At the PBE+D3(BJ) level, CuInGeSe<sub>4</sub> [I-4] (biaxially strained by -1% in the (001) plane) shows a cell volume per atom of 25 A^3/atom. According to HSE06@PBE, MgCdZn<sub>2</sub>O<sub>4</sub> [Amm2] has a theoretical band-gap energy of 2.2 eV. At the CHGNet 0.3.0 (machine-learned potential) level, BiAlO<sub>3</sub> [R3c] (under 5 GPa pressure) shows a Hill-averaged shear modulus G<sub>H</sub> of 68.96 GPa, a polycrystalline Young's modulus (Hill) of 182.0 GPa, a C<sub>11</sub> of 273.1 GPa, a C<sub>12</sub> of 139.8 GPa, a C<sub>13</sub> of 116.3 GPa and a C<sub>33</sub> of 232.9 GPa. At the PET-OMat-S+D3(BJ) (machine-learned potential) level, Al<sub>4</sub>Te<sub>2</sub>SeS [P3m1] shows a ΔH<sub>f</sub> of -0.5 eV per atom. According to rev-vdW-DF2, Mo<sub>4</sub>S<sub>4</sub>Se<sub>3</sub>Te [Pm] (remark: doubtful) has an electron effective mass of 0.56 m₀. According to MACE-MPA-0 (machine-learned potential), La2MnN2Cl2 [I4/mmm] (remark: doubtful: it relaxed to a cell whose proportions differ from the given one's by over 8%) has a frequency of the lowest Γ-point optical mode (negative values denote imaginary frequencies) of 78.31 cm^-1. According to GGA-PBE, Ru7Pt [Im-3m] has a net magnetization of 0.6 μB per atom. According to GGA-PBE, hexagonal Ni6ErGe4Si2 [P6/mmm] (remark: 4f levels left out) has a theoretical E<sub>g</sub> sampled on the k-grid (possibly larger than the full-zone gap, set to 0 when less than 0.1 eV) of 0.00 eV.